CdAl5Ni2Pt3Co (C2/m), dopants on nearby sites | r2SCAN+rVV10 (remark: not the ground state) | density of electronic states g(E) within roughly 0.4 eV on either side of the Fermi level: 0.323 states/eV per atom | spin polarisation near the Fermi level: -4.79 % | net spin magnetisation per cell: 3.299 μB | maximum atom-resolved spin moment: 1.569 μB
Au10CaBa (Pmmm), neutral oxygen interstitial defect, supercell of 24 atoms | GGA-PBEsol | density of electronic states g(E) within roughly 0.4 eV on either side of the Fermi level: 0.293 states/eV per atom
Zn2NiPd3 (Cmmm) | HISS | density of electronic states g(E) within roughly 0.4 eV on either side of the Fermi level: 0.214 states/eV per atom | spin polarisation near the Fermi level: -0.02 % | maximum atom-resolved spin moment: 1.008 μB
Ag5In3 (P3m1), Ni substituting for Ag (site 3 of 5), 1 in 20 | HSE | density of electronic states g(E) within roughly 0.4 eV on either side of the Fermi level: 0.312 states/eV per atom
Sc4Rh2CoZn (R-3m), La substituting for Sc (next to 1 Co, 4 Rh, 6 Sc and 3 Zn), 1 in 16 | HSE | density of electronic states g(E) within roughly 0.4 eV on either side of the Fermi level: 0.405 states/eV per atom
Mo8V3 (C2/m), titanium-for-vanadium substitution (site 2 of 2), 1 of 9 replaced | SOGGA11 | density of electronic states g(E) within roughly 0.4 eV on either side of the Fermi level: 0.610 states/eV per atom
Al5Ru6Ta (C2/m), nickel-for-ruthenium substitution (next to 7 Al, 6 Ru and 1 Ta), 1 of 18 replaced | LDA | density of electronic states g(E) within roughly 0.4 eV on either side of the Fermi level: 0.595 states/eV per atom
Zr5Te4 (I4/m), V substituting for Zr (12-fold site), 1 in 15 | r²SCAN | density of electronic states g(E) within roughly 0.4 eV on either side of the Fermi level: 0.588 states/eV per atom
MnCuO2F2 (Cmmm) | r2SCAN+rVV10 | density of electronic states g(E) within roughly 0.4 eV on either side of the Fermi level: 0.331 states/eV per atom | spin polarisation near the Fermi level: 81.92 % | maximum atom-resolved spin moment: 3.094 μB
Si8Ge5Sn3 (P1) | HSE | density of electronic states g(E) within roughly 0.4 eV on either side of the Fermi level: 0.047 states/eV per atom
Cu2UAs2 (P-3m1), neutral arsenic antisite on the copper site, supercell of 30 atoms | HSE | density of electronic states g(E) within roughly 0.4 eV on either side of the Fermi level: 0.106 states/eV per atom | spin polarisation near the Fermi level: 41.84 % | net spin magnetisation per cell: 12 μB | maximum atom-resolved spin moment: 1.916 μB
SrCaAuSi3 (Fmmm), neutral Ca-on-Sr antisite, 24-atom cell | LDA | density of electronic states g(E) within roughly 0.4 eV on either side of the Fermi level: 0.247 states/eV per atom